DFT results

ordered Si$_{0.5}$Ge$_{0.5}$ (P$\bar{3}$m1, No. 164) (+1.2% uniaxial strain parallel to [0001]) was studied in GW (G0W0@PBE), where its calculated E$_g$ (direct) equals 0.784 eV.